Calculated properties

Task: estimate the RPBE on r2SCAN geometries result for interstitial vanadium diffusion in Ti₃SiC₂ (#194).
Answer: magnetic moment of V at the transition state 0.76 Bohr magnetons